## Dy2FeSbO7 in Imma
r2SCAN+U results
K0: 192 GPa

## Hf₇SiO₁₆ in P1
r2SCAN+rVV10 results
K0: 190 GPa